Simulation summary

Compound & Symmetry & Functional & Real part of the dielectric constant at a wavelength of 633 nm & ε″(633 nm) \\
\hline
Sr$_2$MnRhO$_6$ & I4/m & r2SCAN+U & 4.2 & 6.6 \\
PdPt$_5$As & P4/mmm & r²SCAN & -7.6 & 21 \\